Calculated properties

Crystal & Case & Method & Remark & Removal energy (at the easiest site found, with any ligands taken from the surface) [eV] \\
\hline
initially bare Si(100), with buckled dimers (p(2×2)), after adsorbing 10.2 F per nm² & removal of one surface atom as SiF4(g), 1.18 nm² cell & HSE06//r²SCAN+rVV10 & not checked against measurements; a rebuilt layer, which a real surface needn't reach; an upper bound & 2.75 \\